DFT results

Crystal  Space group  Case  Theory  Remark  Result
α-TeO$_{2}$  P4$_{1}$2$_{1}$2, No. 92  P substitutional on Te, 1 out of 8  PBEsol  -  substitution energy E$_{sub}$ -1.84 eV
AlTlCu$_{2}$Se$_{4}$  I$\bar{4}$, No. 82  Sn substitutional on Al, 1 out of 4  AK13  -  computed E$_{LUMO}$ − E$_{HOMO}$ 0.000 eV
LaFAt$_{2}$  R3m, No. 160  sheet, number of layers: 1  r2SCAN+D3(BJ)  -  VBM depth below vacuum 6.03 eV
InGaAlSb3  Pm  neutral In vacancy (site 2 of 2), 48-atom cell, from the pure elements  r2SCAN+rVV10  doubtful  formation energy 2.03 eV
(10$\bar{1}$0) AlZn$_{2}$Y$_{3}$Mg$_{3}$ surface  P$\bar{6}$2m, No. 189  19.7 Å thick  HSE06  doubtful: it includes the strain energy of another functional's geometry  surface energy γ 1.31 J/m^2
(11$\bar{2}$0) MgAs$_{2}$O$_{6}$ surface  P$\bar{3}$1m, No. 162  9.6 Å thick  r2SCAN  -  EA 5.31 eV
Ti$_{5}$HfN$_{6}$  P4/mmm, No. 123  neutral Hf antisite on the Ti site (site 2 of 3), cell size N$_{atoms}$ = 48  r2SCAN  -  DOS near E$_{F}$ (about ±0.4 eV) 0.401 states/eV per atom
Pt$_{2}$YGe$_{2}$  Cmme, No. 67  Zn substitutional on Ge (4-fold site), 1 out of 12  PET-MAD-S 1.6 (machine-learned potential)  -  substitution energy E$_{sub}$ -0.23 eV
La$_{4}$SiAs$_{2}$Se  P2/m, No. 10  P substitutional on Si, 1 out of 4  r2SCAN+SOC  doubtful: the average over energy may be far from the value at the Fermi level itself, and can even change the other way  DOS near E$_{F}$ (about ±0.4 eV) 0.214 states/eV per atom
A15 PtMo$_{3}$  -  Si substitutional on Pt, 1 out of 8  r2SCAN  -  substitution energy E$_{sub}$ -0.96 eV
(010) Sn$_{6}$SSe$_{5}$ surface  C2/m, No. 12  12.6 Å thick  LDA  doubtful: it includes the strain energy of another functional's geometry  surface energy γ 0.49 J/m^2
Pd$_{2}$Te$_{2}$SeS  -  Br substitutional on Se in a sheet, 1 out of 4  vdW-DF-cx  doubtful  work function φ 6.02 eV
Hf$_{3}$N  R$\bar{3}$c, No. 167  -  optB88-vdW  -  DOS near E$_{F}$ (about ±0.4 eV) 0.667 states/eV per atom
Ta5Mo  Cmmm  -  SevenNet-0 (machine-learned potential)  -  formation enthalpy -0.11 eV/atom
NaSe$_{2}$  I$\bar{4}$2d, No. 122  Mg substitutional on Na (site 1 of 2), 1 out of 16  r2SCAN  doubtful  substitution energy E$_{sub}$ 0.35 eV
(010) Mo$_{3}$VNb surface  Cmcm, No. 63  15.6 Å thick  PET-MAD-S 1.6 (machine-learned potential)  -  surface energy γ 2.86 J/m^2
Nb$_{5}$Ta$_{6}$  C2/m, No. 12  -  r2SCAN  -  separation of the closest pair of atoms 2.800 Å
AgScSe$_{2}$  P2$_{1}$2$_{1}$2$_{1}$, No. 19  -  HSE06  -  volume 22.4 A^3/atom
M-carbon (C)  C2/m  neutral C vacancy (site 4 of 4), 32-atom cell  PBEsol  -  total spin moment m$_{s}$ of the cell 2 Bohr magnetons; maximum local spin moment 0.267 Bohr magnetons
Ti$_{4}$La$_{3}$CaO$_{12}$  Pm, No. 6  F substitutional on O (site 7 of 8), 1 out of 24  SevenNet-0 (machine-learned potential)  -  substitution energy E$_{sub}$ 0.79 eV
NbTaLi$_{2}$O$_{6}$  Pmm2, No. 25  neutral O vacancy (next to 2 Li and 2 Nb), cell size N$_{atoms}$ = 40  PBEsol  doubtful: the moment doesn't fit the electron count, so bands are partly filled on this k-mesh  total spin moment m$_{s}$ of the cell 1.111 Bohr magnetons; maximum local spin moment 0.117 Bohr magnetons
Rh$_{3}$CoMg$_{4}$Si$_{2}$  Amm2, No. 38  -  PBEsol  -  computed energy gap 0.00 eV
B$_{5}$N$_{3}$P$_{2}$  R3m, No. 160  neutral P antisite on the B site (site 3 of 5), 40-atom host supercell, chemical potentials taken from the elemental phases  PBEsol  -  formation energy 5.02 eV
(101) Sr$_{2}$Sb$_{2}$Te surface  I4/mmm, No. 139  8.3 Å thick  r2SCAN  -  VBM depth below vacuum 2.76 eV